When CCHCO adsorbed on Ir(111) is calculated with optB88-vdW//rev-vdW-DF2 (remark: the same calculation in rev-vdW-DF2 missed its lab check), the formation energy (against CH4(g), H2O(g) and H2(g)) is 3.55 eV.
When Mo(C2H5)F2 adsorbed on the Mo(110) surface is calculated with r2SCAN+rVV10//rev-vdW-DF2 (remark: the same calculation in rev-vdW-DF2 missed its lab check), the formation energy (against Mo(s), CH4(g), HF(g) and H2(g)) is -0.98 eV.
When Al(C2H5)2Cp adsorbed on Al/Sc-terminated Al3Sc(111) is calculated with RPBE//rev-vdW-DF2 (remark: the same calculation in rev-vdW-DF2 missed its lab check), the formation energy (against Al(C2H5)2Cp(g)) is 0.40 eV and the formation energy (against Al(s), CH4(g) and H2(g)) is 10.14 eV.
We ran rev-vdW-DF2 on Al/Ni-terminated NiAl(110) with adsorbed CCCC (remark: this method missed its lab check) and found that its formation energy (against CH4(g) and H2(g)) is 8.13 eV.
We ran RPBE//rev-vdW-DF2 on Al/Ir-terminated IrAl(110) with adsorbed CH3CCHCCH (remark: the same calculation in rev-vdW-DF2 missed its lab check) and found that its formation energy (against CH4(g) and H2(g)) is 6.65 eV.
When O interstitial near the Si4O5N2–Si(001) interface (0.9 Å into the Si from interface 2, bonded to 2 Si at charge 0, Fermi level at the VBM of Si, against O2 molecules) is calculated with HSE (remark: one site in one model; not checked against measurements), the formation energy (charge 0) is -4.29 eV.
We ran RPBE//rev-vdW-DF2 on SiH2OCH(CH3)2 adsorbed on Si-terminated C49-TiSi2(021) (axes a < c < b) (remark: the same calculation in rev-vdW-DF2 missed its lab check) and found that its formation energy (against CH4(g), H2O(g), SiH4(g) and H2(g)) is 1.82 eV.
When interstitial O near the interface of amorphous HfO2 on amorphous InGaZn4O7 (0.5 Å into the amorphous InGaZn4O7 from interface 1, bonded to 1 Ga + 1 Hf + 1 O at charge 0, bonded to 1 Ga + 1 Hf + 2 Zn at charge -2, Fermi level at the VBM of amorphous InGaZn4O7, against O2 molecules) is calculated with HISS (remark: one site in one model; not checked against measurements), the formation energy (charge 0) is 0.36 eV, the formation energy (charge -1) is 3.26 eV and the formation energy (charge -2) is 5.46 eV.
We ran GGA-PBEsol on the Al vacancy on fcc Al(111) (ideal cut) (remark: not checked against measurements) and found that its formation energy (against the bulk) is 0.64 eV.
When surface-bound CCCHCC on aluminum-terminated θ-CuAl2(001) is calculated with optB88-vdW//rev-vdW-DF2 (remark: the same calculation in rev-vdW-DF2 missed its lab check), the formation energy (against CH4(g) and H2(g)) is 7.89 eV.
We ran r2SCAN+rVV10//rev-vdW-DF2 on AlHI on Al-terminated Al3Ta(110) (remark: the same calculation in rev-vdW-DF2 missed its lab check) and found that its formation energy (against Al(s) and HI(g)) is -1.80 eV.
We ran optB88-vdW//rev-vdW-DF2 on the cyclic adsorbate cyclo[C(CH2CH3)CH2CHCHCHCH] on a Ru(10-11) slab (remark: the same calculation in rev-vdW-DF2 missed its lab check) and found that its formation energy (against CH4(g) and H2(g)) is 4.91 eV.